DFT results

- Ti3Pt3GeSi2 (space group Imm2), neutral Ti vacancy (site 1 of 2), 36-atom cell, from the pure elements: r²SCAN+rVV10 defect formation energy 4.76 eV
- tetragonal thallium periodate (space group I41/a, no. 88), neutral V_O center, 24-atom cell, from the pure elements: DFT (PBEsol) defect formation energy -0.26 eV
- hexagonal Hf3Ta2Ge3 (hafnium tantalum germanide) (space group P63/mcm, no. 193), neutral V_Hf center, 32-atom cell, from the pure elements: PET-MAD-S 1.6 (machine-learned potential) defect formation energy 2.93 eV
- cubic RuCoAl intermetallic (space group F-43m, no. 216), neutral Al_Co center, 24-atom cell, from the pure elements: r²SCAN+rVV10 (remark: doubtful: it includes the strain energy of another functional's geometry) defect formation energy -1.47 eV
- BSe, neutral Se vacancy in a sheet, 36-atom cell, B-rich: r2SCAN meta-GGA defect formation energy 3.82 eV
- cubic AuNiSb (gold nickel antimonide) (space group F-43m, no. 216), neutral V_Au center, 24-atom cell, from the pure elements: r²SCAN+SOC defect formation energy 0.53 eV
- monoclinic Ca3Cu4Si2 (calcium copper silicide) (space group C2/m, no. 12), neutral Si_Cu center (next to 2 Cu and 1 Si), 27-atom cell, from the pure elements: HSE06 hybrid DFT (remark: doubtful: it includes the strain energy of another functional's geometry) defect formation energy -0.82 eV
- monoclinic Na2TlAs (sodium thallium arsenide) (space group P21/m, no. 11), neutral H_i center, 32-atom cell, from the pure elements: DFT (PBEsol) defect formation energy 0.40 eV